Simulation summary

* tetragonal HfCoNiSi2 (space group I-4m2), (100) surface, slab thickness = 7.4 Å: DFT (PBEsol) mean nearest-neighbour distance 2.297 Å, slab thickness between the outermost nuclei 5.942 Å, shortest interatomic distance 2.180 Å
* monoclinic InTeI (space group P2_1/c), two-dimensional structure, 1-layer: r²SCAN+D3(BJ) mean nearest-neighbour distance 2.891 Å, out-of-plane distance between the outermost atoms 3.815 Å, lattice parameter a 7.720 Å, lattice constant b 8.129 Å
* rhombohedral Ta2SiS2 (space group R-3m), two-dimensional structure, 1-layer: PBE+D3(BJ) mean nearest-neighbour distance 2.503 Å, out-of-plane distance between the outermost atoms 5.914 Å, lattice parameter a 3.502 Å
* monoclinic B3N2P (space group Cm), (010) surface, slab thickness = 6.7 Å: DFT (PBE) mean nearest-neighbour distance 1.476 Å, slab thickness between the outermost nuclei 6.234 Å, shortest interatomic distance 1.281 Å